Computed values

Q: What does GGA-PBEsol give for tetragonal Rh3Ga2Al (P4/mmm) (at the lattice parameters of Co3Ga2Al)?
A: The mean density of states in a window of roughly ±0.2 eV centred on E_F is 0.273 states/eV per atom.

Task: estimate the HISS result for monoclinic TiP4 (C2/m).
Answer: mean density of states in a window of roughly ±0.2 eV centred on E_F 0.414 states/eV per atom

Task: estimate the r2SCAN+rVV10 result for CuGaSn (F-43m).
Answer: mean density of states in a window of roughly ±0.2 eV centred on E_F 0.327 states/eV per atom, average v_F 11.85 10⁵ m/s, intraband plasma frequency ω_p (isotropic average) 8.149 eV and orientation-averaged ρλ product 9.371 10⁻¹⁶ Ω m²

Q: What does GGA-PBEsol give for tetragonal NbVAu2 (P4/mmm) (biaxially strained by +1.5% in the (110) plane, cell otherwise fixed)?
A: The mean density of states in a window of roughly ±0.2 eV centred on E_F is 1.136 states/eV per atom, the average v_F is 3.473 10⁵ m/s, the strain energy is 10.13 meV/atom and the average of the two in-plane principal stresses (tension taken as positive) is 6.364 GPa.